First-principles data

1. dimerized Si(100)-(2×1) surface saturated with one H atom per dimer atom, reaction Si-H* + Ge2H6 → Si-GeH2(GeH3)* + H2, 1.18 nm² surface unit cell, gas-phase pressure of 10 Pa: transition-state theory on r2SCAN+rVV10 (remark: this method missed its lab check on sticking probabilities; an upper limit; with estimated vibrations) log10(r_net / s⁻¹) per site at 150 °C, competing reactions neglected -22.4, log10(r_net / s⁻¹) per site at 250 °C, competing reactions neglected -17.9, log10(r_net / s⁻¹) per site at 350 °C, competing reactions neglected -14.8, log10(r_net / s⁻¹) per site at 450 °C, competing reactions neglected -12.5
2. clean Cu(111), reaction Hacac → C5H7O2* + H* (by C-H scission; Hacac = acetylacetone (enol)), 0.88 nm² surface unit cell, gas-phase pressure of 10 Pa: transition-state theory on rev-vdW-DF2//r2SCAN+rVV10 (remark: this method missed its lab check on sticking probabilities; assumes that the H is carried off) log10(r_net / s⁻¹) per site at 150 °C, competing reactions neglected -6.3, log10(r_net / s⁻¹) per site at 250 °C, competing reactions neglected -5.4, log10(r_net / s⁻¹) per site at 350 °C, competing reactions neglected -4.7, log10(r_net / s⁻¹) per site at 450 °C, competing reactions neglected -4.1
3. amorphous SiO2 with 4.1 OH per nm², reaction O-H* + HfCl4 → O-HfCl3* + HCl at a full inhibitor layer of acetic acid (bound by AcOH + OH* → C2H3O2* + H2O; 3.4 per nm²), 1.45 nm² cell, gas at 10 Pa: transition-state theory on r2SCAN+rVV10 (remark: not checked against measurements; one patch of a glass that a learned potential made; the slab has a lower form; with estimated vibrations) log10(r_net / s⁻¹) per site at 150 °C, competing reactions neglected -0.9, log10(r_net / s⁻¹) per site at 250 °C, competing reactions neglected 1.1, log10(r_net / s⁻¹) per site at 350 °C, competing reactions neglected 0.9
4. bare Ru(0001), reaction RuCp2 → C10H9Ru* + H* (by C-H scission; RuCp2 = bis(cyclopentadienyl)ruthenium) at a full inhibitor layer of pyridine (bound by pyridine → pyridine*; 2.5 per nm²), 1.57 nm² cell, gas at 10 Pa: transition-state theory on optB88-vdW//r2SCAN+rVV10 (remark: not checked against measurements; assumes that the H is carried off; the inhibitors move aside, over an unknown barrier; with estimated vibrations) log10(r_net / s⁻¹) per site at 150 °C, competing reactions neglected -4.8, log10(r_net / s⁻¹) per site at 250 °C, competing reactions neglected -3.9, log10(r_net / s⁻¹) per site at 350 °C, competing reactions neglected -3.3
5. a-Al₂O₃ slab with 7.2 surface OH per nm², reaction O-H* + Mo(NMe2)4 → O-Mo(NMe2)3* + HNMe2 (Mo(NMe2)4 = tetrakis(dimethylamido)molybdenum) at a full inhibitor layer of acetylacetone (enol) (bound by Hacac + OH* → C5H7O2* + H2O; 3.6 per nm²), 1.11 nm² surface unit cell, gas-phase pressure of 10 Pa: transition-state theory on HSE06-D3(BJ)//r2SCAN+rVV10 (remark: not checked against measurements; a surface atom is drawn up, over an unknown barrier; an unconfirmed saddle; one patch of a glass that a learned potential made; the slab has a lower form; with estimated vibrations) log10(r_net / s⁻¹) per site at 150 °C, competing reactions neglected -39.3, log10(r_net / s⁻¹) per site at 250 °C, competing reactions neglected -32.8, log10(r_net / s⁻¹) per site at 350 °C, competing reactions neglected -28.4
6. bare (100) face of TiN, reaction MoO2Cl2 → MoO2Cl2* (between the inhibitors) at a full inhibitor layer of acetylacetone (enol) (bound by Hacac → C5H7O2* + ½ H2; 3.4 per nm²), less one molecule per cell,, 1.78 nm² surface unit cell, gas-phase pressure of 10 Pa: transition-state theory on rev-vdW-DF2//r2SCAN+rVV10 (remark: not checked against measurements; from a constrained structure, not a true saddle; the adsorbed precursor is ionized, so this holds only at about one per cell; the top may be a constrained point on the way into the layer; with estimated vibrations) log10(r_net / s⁻¹) per site at 250 °C, competing reactions neglected 3.8, log10(r_net / s⁻¹) per site at 400 °C, competing reactions neglected 3.0, log10(r_net / s⁻¹) per site at 550 °C, competing reactions neglected 2.5
7. Cu₂O(100) slab with 5.6 bridge-bonded OH per nm² (native Cu oxide model), reaction OH* + aniline → NHPh* + H2O, 1.43 nm² surface unit cell, gas-phase pressure of 10 Pa: transition-state theory on r2SCAN+rVV10 (remark: this method missed its lab check on sticking probabilities) log10(r_net / s⁻¹) per site at 150 °C, competing reactions neglected 2.6, log10(r_net / s⁻¹) per site at 250 °C, competing reactions neglected 1.9, log10(r_net / s⁻¹) per site at 350 °C, competing reactions neglected 1.5, log10(r_net / s⁻¹) per site at 450 °C, competing reactions neglected 1.2
8. a-HfO₂ slab with 6.7 surface OH per nm², reaction O-H* + Hf(NEtMe)4 → O-Hf(NEtMe)3* + HNEtMe (Hf(NEtMe)4 = tetrakis(ethylmethylamido)hafnium) at a full inhibitor layer of (dimethylamino)trimethylsilane (bound by SiMe3(NMe2) + H* → SiC3H9* + C2H7N; 2.5 per nm²), 1.19 nm² surface unit cell, gas-phase pressure of 10 Pa: transition-state theory on optB88-vdW//r2SCAN+rVV10 (remark: not checked against measurements; a surface atom is drawn up, over an unknown barrier; from a constrained structure, not a true saddle; one patch of a glass that a learned potential made; other bonds change too; the top may be a constrained point on the way into the layer; with estimated vibrations) log10(r_net / s⁻¹) per site at 150 °C, competing reactions neglected -10.2, log10(r_net / s⁻¹) per site at 250 °C, competing reactions neglected -9.7, log10(r_net / s⁻¹) per site at 350 °C, competing reactions neglected -9.3
9. bare W(110), reaction WCl5 → WCl4* + Cl* at a full inhibitor layer of aniline (bound by aniline → C6H6N* + ½ H2; 2.0 per nm²), 1.48 nm² cell, gas at 10 Pa: transition-state theory on optB88-vdW//r2SCAN+rVV10 (remark: not checked against measurements; from a constrained structure, not a true saddle; the inhibitors move aside, over an unknown barrier; the product can fall back, so it assumes a further step that takes 1 s; with estimated vibrations) log10(r_net / s⁻¹) per site at 250 °C, competing reactions neglected 3.1, log10(r_net / s⁻¹) per site at 400 °C, competing reactions neglected 2.4, log10(r_net / s⁻¹) per site at 550 °C, competing reactions neglected 2.0
10. amorphous Si3N4 with 4.3 NH2 and 4.3 NH per nm², reaction N-[C4H8O]* + Mo(NtBu)2(NMe2)2 → N-Mo(NtBu)2(NMe2)* + [C4H8O]NMe2* (Mo(NtBu)2(NMe2)2 = bis(tert-butylimido)bis(dimethylamido)molybdenum) at a full inhibitor layer of butanal (bound by butanal → C4H8O*; 0.9 per nm²), 1.16 nm² cell, gas at 10 Pa: transition-state theory on HSE06-D3(BJ)//r2SCAN+rVV10 (remark: not checked against measurements; crowded by its periodic images; from a constrained structure, not a true saddle; its edge-sharing tetrahedra may be unusually reactive; one patch of a glass that a learned potential made; the final products' energy is unknown; the slab has a lower form; with estimated vibrations) log10(r_net / s⁻¹) per site at 150 °C, competing reactions neglected -55.7, log10(r_net / s⁻¹) per site at 250 °C, competing reactions neglected -45.9, log10(r_net / s⁻¹) per site at 350 °C, competing reactions neglected -39.2
11. clean Mo(110), reaction Hf(NEtMe)4 → C12H31HfN4* + H* (by C-H scission; Hf(NEtMe)4 = tetrakis(ethylmethylamido)hafnium), 1.12 nm² surface unit cell, gas-phase pressure of 10 Pa: transition-state theory on optB88-vdW//r2SCAN+rVV10 (remark: r2SCAN+rVV10 missed its lab check on sticking probabilities; crowded by its periodic images) log10(r_net / s⁻¹) per site at 150 °C, competing reactions neglected 4.1, log10(r_net / s⁻¹) per site at 250 °C, competing reactions neglected 4.1, log10(r_net / s⁻¹) per site at 350 °C, competing reactions neglected 4.0, log10(r_net / s⁻¹) per site at 450 °C, competing reactions neglected 4.0
12. m-ZrO₂(1̄11) hydroxylated with 4.5 bridging OH nm⁻², reaction O-H* + Ru(EtCp)2 → O-Ru(EtCp)* + EtCpH (Ru(EtCp)2 = bis(ethylcyclopentadienyl)ruthenium) at a full inhibitor layer of aniline (bound by aniline + OH* → C6H6N* + H2O; 2.3 per nm²), less one molecule per cell,, 1.33 nm² surface unit cell, gas-phase pressure of 10 Pa: transition-state theory on optB88-vdW//r2SCAN+rVV10 (remark: not checked against measurements; an unconfirmed saddle; the separated products may be too high; with estimated vibrations) log10(r_net / s⁻¹) per site at 150 °C, competing reactions neglected -14.0, log10(r_net / s⁻¹) per site at 250 °C, competing reactions neglected -10.1, log10(r_net / s⁻¹) per site at 350 °C, competing reactions neglected -8.7